With PBE+D3(BJ), we obtain for a Sb substitutional on Ge (SbGe) in Cs2GeCS (P-6m2, #187) (sublattice concentration 1/7) (remark: doubtful: it includes the strain energy of another functional's geometry) an energy of substitution of -0.38 eV. Calculations on As substituting for Si in Y2AlSi2 (C2/m) (1 in 14) with r²SCAN yield an energy of substitution of -0.87 eV. Calculations on a Mo substitutional on Ta (MoTa) in AgTaS3 (Cmcm, #63) (sublattice concentration 1/6) with GGA-PBEsol yield an energy of substitution of 1.75 eV. Calculations on a Cd substitutional on Al (CdAl) in ScAl (R-3m, #166) (1-in-16 doping, with +4.5% equibiaxial strain parallel to (111)) with GGA-PBEsol yield an energy of substitution of 0.12 eV. Calculations on a S substitutional on As (SAs) in chalcopyrite magnesium silicon arsenide (sublattice concentration 1/16) with r²SCAN yield an energy of substitution of 0.30 eV. With MACE-MPA-0 (machine-learned potential), we obtain for a P substitutional on C (PC) in Si2CGe (P3m1, #156) (sublattice concentration 1/9) an energy of substitution of -0.56 eV. Calculations on a P substitutional on N (PN) in cubic zirconium(III) nitride (sublattice concentration 1/16) with LDA (remark: doubtful: it includes the strain energy of another functional's geometry) yield an energy of substitution of 3.89 eV. Calculations on a Zn substitutional on Al (ZnAl) in fluorite-type Al2Cu (Fm-3m, #225) (sublattice concentration 1/16) with SCAN (remark: doubtful: it includes the strain energy of another functional's geometry) yield an energy of substitution of 0.53 eV.